Calculated properties

Within DFT-LDA, Pt3PdTe3Se5 (R3) (remark: doubtful: it includes the strain energy of another functional's geometry) is found to have an energy relative to the composition-weighted average of PdPt3Se8 and PdPt3Te8 in their R-3 forms of 14.51 meV/atom.